Calculated properties

Rh8V [I4/mmm]
functional: r2SCAN
mean atomic volume: 13.6 Å^3/atom

B4BiAsSb2 [Amm2]
functional: HSE06
mean atomic volume: 17.3 Å^3/atom

Ni5Co2SiGe3 [P3m1]
functional: MACE-MPA-0 (machine-learned potential)
mean atomic volume: 12.3 Å^3/atom

MoC [F-43m]
functional: OFR2
mean atomic volume: 12.7 Å^3/atom

Bi3Sr4Li4Sb [I4mm], +1.5% uniaxial strain parallel to [100]
functional: PET-OMAD-S (machine-learned potential)
mean atomic volume: 28.3 Å^3/atom

TaScPb2O6 [P4/mmm]
functional: SevenNet-0+D3(BJ) (machine-learned potential)
mean atomic volume: 13.5 Å^3/atom

Hg4SSeTe2 [I-4]
functional: PBEsol
mean atomic volume: 30.7 Å^3/atom

PdNiK4S4 [C2/m]
functional: HSE06
mean atomic volume: 23.7 Å^3/atom